When the reaction Hf(NMe2)4 → Hf(NMe2)3* + NMe2* (Hf(NMe2)4 = tetrakis(dimethylamido)hafnium) at a full inhibitor layer of 1-hexyne (bound by BuCCH → C6H9* + ½ H2; 6.3 per nm²) on clean (0001) surface of ruthenium (1.57 nm² cell, gas at 10 Pa) is calculated with transition-state theory on rev-vdW-DF2//r²SCAN+rVV10 (remark: not checked against measurements; a structure isn't fully relaxed; a surface atom is drawn up, over an unknown barrier; from a constrained structure, not a true saddle; with estimated vibrations), the log10 of the rate constant from the adsorbed state in s⁻¹ at 250 °C is -73.8.

When aqueous Ti-O scission with NH₃ as the etching species (Ti(OH)₃-OTi(OH)₃ cluster for TiO₂) (3 further explicit waters, etchant at 1 mol/L, a path on which the metal first binds the new group) is calculated with ωB97M-V/SMD//B3LYP-D4 (remark: this method missed its lab check; includes the metal's uptake of water; the metal may hold too few waters; forms with a further bridge, which can be much lower, were left out), the electronic energy of the reactant complex relative to the isolated reactants is -94.3 kJ/mol, the electronic energy of the Ti–N bond-forming first transition state with respect to the separated reactants is -50.9 kJ/mol, the Eel(INT1, bond intact, new non-water group on the metal) − Eel(separated reactants) is -94.9 kJ/mol, the electronic energy of TS2 (H transfer) relative to the separated reactants is -44.3 kJ/mol, the electronic energy ΔE of intermediate 2 measured from the isolated reactants, with the bond retained and a new non-aqua ligand on the metal is -60.8 kJ/mol and the electronic energy of TS3 (Ti-O bond cleavage) relative to the separated reactants is -37.9 kJ/mol.

When the reaction [C6H5N]H* + ZnEt2 → [C6H5N]ZnEt* + C2H6 (ZnEt2 = diethylzinc) at a full inhibitor layer of aniline (bound by aniline → C6H6N* + ½ H2; 2.6 per nm²) on bare Mo(110) (1.54 nm² cell, gas at 10 Pa) is calculated with transition-state theory on optB88-vdW//r²SCAN+rVV10 (remark: not checked against measurements; with estimated vibrations), the log10 of the reaction probability at 250 °C is -12.0.

We ran DFT (r2SCAN) on the (Fe_Ga + S_N) complex in wurtzite gallium mononitride [P6₃mc, #186] (charge +1, C3v symmetry, local vibrational mode: the highest of 2, mainly a stretch of Fe-S, in a phonon gap) and found that its proportion of the vibrational mode's kinetic energy localised on the sulfur of the defect is 0.74, its fraction of the mode's kinetic energy on a Fe atom 2.26 Å from the defect's S atom is 0.14, its mode KE fraction on one Ga at 2.25 Å from defect S (higher of 2 values) is 0.04, its kinetic energy fraction of the mode localized on the smaller contributor of the 2 Ga neighbors at 2.25 Å from the defect S is 0.02 and its tilt of the defect S atom's oscillation direction away from the c-axis is 7 deg.